Computed values

InGaZnO4 (space group R3m), +3% biaxial strain in the (11-20) plane
functional: PET-OMat-S (machine-learned potential)
energy relative to the unstrained cell: 15.49 meV/atom
mean in-plane stress, positive in tension: 6.774 GPa

Mg2CdHgSe4 (space group I-42m)
functional: r2SCAN meta-GGA
volume: 27.7 Å³ per atom

ordered In0.5Sc0.5N (space group P-3m1)
functional: r2SCAN+rVV10
bulk modulus: 162 GPa

Be2ZnCd2SSe4 (space group P1), Cm order with 42% unlike pairs
functional: DFT (PBEsol)
volume: 21.4 Å³ per atom

NpOSe (space group P4/nmm), ε = +2.4% along [100], all other strain components zero
functional: DFT (PBEsol)
mean distance to the nearest neighbour: 2.526 Å
shortest distance from Se to its first shell of neighbours: 3.025 Å
longest distance from Se to its first shell of neighbours: 3.256 Å

NbTiMoS6 (space group P3m1)
functional: HSE06 hybrid DFT
remark: doubtful: it includes the strain energy of another functional's geometry
formation energy: -1.10 eV per atom

wolframite-type NiMoO4 (space group P2/c)
functional: DFT (PBEsol)
onset of strong absorption (10 per μm): 1.414 eV
reflectance at 589 nm: 38.85 %
refractive index at 589 nm: 3.802
extinction coefficient at 589 nm: 1.345
refractive index at 193 nm: 1.611
extinction coefficient at 193 nm: 1.339

ScVIr6 (space group P4/mmm), under +1.5% shear between [100] and [001]
functional: DFT (PBEsol)
density of states within about 0.2 eV of the Fermi level: 0.756 states/eV per atom
energy relative to the unstrained cell: 2.414 meV/atom
shear stress: 3.623 GPa

WNb2S4Se2 (space group P3m1)
functional: BEEF-vdW
formation energy: -0.89 eV per atom

MnPtCoGe (space group F-43m)
functional: DFT-LDA
density of states within about 0.2 eV of the Fermi level: 1.027 states/eV per atom
mean Fermi velocity: 2.558 10⁵ m/s
spin polarisation near the Fermi level: -55.07 %
largest spin moment on one atom: 3.249 μB

InRhCo2C (space group P4/mmm), in the MgRhCo2C lattice
functional: DFT (PBEsol)
net magnetic moment: 0.00 μB per atom

NaIn3As2Se2 (space group P-4m2)
functional: SG4
elastic constant C33: 55.13 GPa
elastic constant C44: 7.73 GPa
Poisson's ratio (Hill average): 0.365
longitudinal speed of sound in a polycrystal: 3.393 km/s
transverse speed of sound in a polycrystal: 1.565 km/s
elastic Debye temperature: 170.0 K

Mg2In2S3Te2 (space group P-3m1)
functional: DFT-LDA
remark: doubtful: it includes the strain energy of another functional's geometry
formation energy: -0.85 eV per atom

Au3AgIn3Sb2 (space group C222)
functional: r2SCAN meta-GGA
density of states within about 0.4 eV of the Fermi level: 0.327 states/eV per atom
energy relative to the I-4m2 order: 2.484 meV/atom

InAlW2O8 (space group P-3m1)
functional: DFT (PBEsol)
elastic constant C33: 37.81 GPa
elastic constant C44: 19.63 GPa
median energy of the optical transitions: 7.030 eV
Poisson's ratio (Hill average): 0.255
longitudinal speed of sound in a polycrystal: 3.821 km/s
transverse speed of sound in a polycrystal: 2.192 km/s

Sc5Ni4Ga (space group P4/mmm)
functional: r2SCAN meta-GGA
volume: 16.2 Å³ per atom